- wurtzite ZnO in P63mc, Ga on Zn's site next to a vacancy of Zn, charge +1, spin 1, about Cs symmetry, nucleus: Zn with 4 O at 1.93 to 2.01 Å, 2.01 Å from the atom with the most spin, mean of 2 alike: r2SCAN on HSE06 geometries CQ(⁶⁷Zn) 11.4 MHz, net spin within the atom's Voronoi cell 0.016 electrons
- ZnGaInO4 in P2/m, no. 10, (Hf_In–V_Ga) defect complex, Ga and Zn ordered in rows, charge -1, spin 1/2, on the In site with 6 O at a mean 2.19 Å, about C1 symmetry, nucleus: Zn with 4 O at 1.95 to 2.00 Å, 1.96 Å from the atom with the most spin, the higher in isotropic coupling's size of 2 such: PBEsol on HSE06 geometries (remark: the sign means little, as η is near 1) CQ(⁶⁷Zn) 8.47 MHz